Calculations on BPd$_{2}$Y (#180) with r2SCAN meta-GGA yield an interband contribution to ε$_{2}$ at 0.5 eV of 38, an interband contribution to ε$_{2}$ at 0.75 eV of 43, an interband contribution to ε$_{2}$ at 1 eV of 40, an interband contribution to ε$_{2}$ at 1.25 eV of 33, an interband contribution to ε$_{2}$ at 1.5 eV of 23 and an interband contribution to ε$_{2}$ at 2 eV of 18.